Q: What does PET-OMat-S+D3(BJ) (machine-learned potential) give for BiInSe$_{3}$ (bismuth indium selenide) (space group R3m) (at 3 GPa)?
A: The lowest optical phonon frequency at Γ (imaginary shown as negative) is 52.27 1/cm.